Simulation summary

[r2SCAN+rVV10] clean (0001) facet of Ru, reaction HfCl4 → HfCl3* + Cl* at a full inhibitor layer of diethyl sulfide (bound by Et2S → C2H5S* + C2H5*; 2.5 per nm²), 1.57 nm² cell (remark: the inhibitors move aside, over an unknown barrier): reacting Hf-Cl distance at the transition state = 3.38 Å, reacting Hf-Ru distance at the transition state = 2.70 Å, reacting Cl-Ru distance at the transition state = 2.70 Å